- beta-gallium monosulfide (P6₃/mmc), +0.75% uniaxial strain along [11-20]: HSE06+D3 calculated energy band gap 2.48 eV; vs experimental value: unstrained GaS (P63/mmc): band gap 2.53 eV